Li2HgSiSe2Te2 (Fmm2) by DSH+SOC → calculated band gap 1.6 eV
InGa2AlAs4 (Pmm2), (001)-plane biaxial strain: +1.6%, cell clamped out of plane by r2SCANh → calculated band gap 1.2 eV
Zn2N (Pnnm), at the lattice parameters of Co2N by BLYP → calculated band gap 0.0 eV
PdNiTe4 (P2/m), [001]–[010] shear strain: +6.75% by rSCAN → calculated band gap 0.0 eV